2-atom ruthenium cluster on an unsupported MoS2 monolayer with one out of 16 upper-layer S atoms missing, before reaction with the surface by r2SCAN+rVV10 (remark: this method missed its lab check; only one of the forms has an atom in the vacancy; the heaped form may be barely stable, or a saddle) → energy of the heaped or upright form less the flat-lying form 3.11 eV
substitutional Cl on one Al site 5.8 Å below the Al-terminated RuAl(100) surface by r2SCAN+rVV10 on rescaled rev-vdW-DF2 geometries (remark: the same calculation in rev-vdW-DF2 missed its lab check on pure metals) → substitution energy of Cl for Al (Cl referenced to gas-phase HCl minus ½ H2, Al to solid Al) 5.26 eV
hydroxylated α-cristobalite SiO2(101) (single silanols, 4.9 OH/nm²), surface O atom (bonded to Si, and to Mo of the adsorbate; 0.4 Å below the adsorbate-free surface's top heavy atom) beside the adsorbed product of the step O-Mo(NtBu)2(NMe2)* + O → O-Mo(NtBu)2(NMeCH2)* + OH (earlier: Mo(NtBu)2(NMe2)2 binds at O-H and loses NMe2 as HNMe2), adsorbed at an areal density of 0.61/nm² by r2SCAN on r2SCAN+rVV10 geometries (remark: the product may have lower forms) → ground-state partial charge on O from Bader analysis -1.45 e, net Bader charge of the core-ionized oxygen atom, core-hole charge included -0.85 e
the aqueous equilibrium [Sn(H2O)5]²⁺ + C2H4NO2⁻ ⇌ [Sn(C2H4NO2)(H2O)2]⁺ + 3 H2O, ligand, in any protonation state: glycinate by ωB97M-V/C-PCM//B3LYP-D4 with no outer waters (remark: the same calculation in ωB97M-V/SMD missed its lab check) → log10 K_assoc at T = 25 °C 22.9
CH4 on an a-Al2O3 slab with a surface density of 7.2 F per nm², adsorbed as the whole molecule, 0.90 per square nanometre by r2SCAN+rVV10 (remark: one small patch, and a learned potential made the glass; the surface is metastable, as it has a lower form) → closest nonbonded contact between adsorbate C and surface Al 2.79 angstrom, largest change in carbon-hydrogen bond length on adsorption 0.006 angstrom
(110) BCC Mo/(111) FCC Ir stack, stacking from bottom to top, 14:15 coincidence cell, strain ≤ 1.1%, close-packed rows rotated by 11° from one crystal to the next by PBEsol + Landauer transport (remark: the same calculation in r2SCAN missed its lab check; an idealized interface) → Sharvin-corrected specific resistance 0.912 fΩ m², R̄ (incident from bottom Mo) 47.8 %, average probability that an electron coming from the upper Ir is reflected 67.0 %, Landauer–Büttiker conductance per unit area 0.6297 ×10¹⁵ S/m²
gas-phase reaction Cr(C2H4)(CO)5 → Cr(CO)5 + C2H4 by a collision-limit estimate on ωB97M-V//PBE0-D3(BJ) (remark: not checked against measurements) → log10 of the upper limit to the high-pressure-limit rate constant (s⁻¹) at 200 °C 6.3, log10 of the upper limit to the high-pressure-limit rate constant (s⁻¹) at 300 °C 8.4, log10 of the upper limit to the high-pressure-limit rate constant (s⁻¹) at 400 °C 9.8
gas-phase dissociative ionization e⁻ + iPrCpH → iPrCp + H⁺ + 2 e⁻, parent molecule: 1-isopropylcyclopentadiene by ωB97M-V//ωB97X-D3(BJ) → 0 K thermochemical limit for the reaction 16.84 eV
adsorbate-free Mo(110), surface Mo atom (bonded to 10 Mo, and to N of the adsorbate; 0.2 Å above the adsorbate-free surface's top heavy atom; one of 3 alike) beside intact adsorbed Zr(NMe2)4, adsorbed at an areal density of 0.89/nm² by r2SCAN on r2SCAN+rVV10 geometries → ground-state partial charge on Mo from Bader analysis 0.14 e, net Bader charge of the core-ionized molybdenum atom, core-hole charge included -0.31 e, range (max − min) of Mo 3d5/2 shifts over like atoms in the initial-state approximation 0.11 eV
hydroxylated (-111) surface of monoclinic HfO2 with 2.3 terminal and 2.3 bridging OH groups per nm², surface O atom (bonded to Hf, and to Hf of the adsorbate; accepting an H bond from O; level with the adsorbate-free surface's top heavy atom) beside the adsorbed product of the step O-H* + Hf(NEtMe)4 → O-Hf(NEtMe)3* + HNEtMe, adsorbed at an areal density of 0.76/nm² by r2SCAN on r2SCAN+rVV10 geometries (remark: the product may have lower forms) → ground-state partial charge on O from Bader analysis -1.24 e, net Bader charge of the core-ionized oxygen atom, core-hole charge included -0.75 e
gaseous AsPhCl2, name: dichloro(phenyl)arsine by ωB97M-V//ωB97X-D3(BJ) → As-centred 4p character of the orbital holding the additional electron in the structurally relaxed anion 73 %, Cl-centred 3p character of the orbital holding the additional electron in the structurally relaxed anion 15 %, C-centred 2p character of the orbital holding the additional electron in the structurally relaxed anion 10 %, r_rms of the extra electron's orbital in the relaxed anion 2.0 angstrom
amorphous In-Ga-Zn oxide (In:Ga:Zn = 1:3:2), In atom (bonded to 6 O; 3.54 Å from the defect) at an O vacancy holding one H (charge +1; as H on metal; the missing O was bonded to 1 In and 2 Ga; nearest metals Ga at 1.9 Å, Ga at 1.9 Å, In at 2.7 Å, Zn at 3.4 Å and In at 3.5 Å) by DFT-r2SCAN (remark: such values missed their lab check, which had only other elements; a learned potential made the glass) → ¹¹⁵In quadrupolar coupling constant C_Q 94 MHz, quadrupolar asymmetry parameter ηQ 0.22
surface-bound HBr on (10-11)-oriented hexagonal MoSi2 with silicon termination by rev-vdW-DF2 → bromine–hydrogen bond length in the adsorbate 1.46 angstrom
amorphous TiO2 with 4.1×10¹⁴ OH/cm², reaction [C5H7O2]* + HfCl4 → Cl* + [C5H7O2]HfCl3* at a full inhibitor layer of acetylacetone (enol) (bound by Hacac + OH* → C5H7O2* + H2O; 2.0 per nm²), simulation cell cross-section 1.46 nm² by r2SCAN+rVV10 (remark: not checked against measurements; one patch of a glass that a learned potential made) → final-state energy with products adsorbed, relative to reactants at infinite separation -1.07 eV
AlN (aluminum nitride), magnesium dopant on an aluminum site next to a silicon dopant on an aluminum site (MgAl–SiAl), energetically preferred configuration in each charge state by DFT-r2SCAN (remark: not checked against measurements) → lowest principal elastic dipole moment at charge 0 (positive sign: defect expands the lattice) 0.5 eV, second-largest principal component of the elastic dipole tensor for charge state 0 (positive if the defect expands the lattice) 1.1 eV, elastic dipole tensor, max. principal value (q = 0, > 0 for expansion) 2.6 eV
cyclo[C(CH2CH3)(SiH2)CHCHCHCH](ads) on NiSi2(111), Si-terminated by r2SCAN+rVV10//rev-vdW-DF2 (remark: the same calculation in rev-vdW-DF2 missed its lab check) → formation energy referenced to gas-phase CH4, SiH4 and H2 6.62 eV